Simulation summary

When a Ga atom (with a share of the trapped electrons; neighbours O at 1.92, 1.93, 1.93 and 1.98 Å; nearest metal Ga at 2.78 Å; 1.87 Å from the defect) at an O vacancy (charge 0; the missing O was bonded to 1 In, 1 Ga and 2 Zn; nearest metals Zn at 1.8 Å, Ga at 1.9 Å, In at 2.0 Å, Zn at 2.5 Å and Zn at 3.7 Å) in amorphous InGaZnO4 (cooled at 270 K/ps) is calculated with DFT (r2SCAN) (remark: such values missed their lab check; a learned potential made the glass; the sign means little, as η is near 1), the gallium-71 quadrupolar coupling C_Q is 14.3 MHz and the electric-field-gradient (EFG) asymmetry η is 0.94.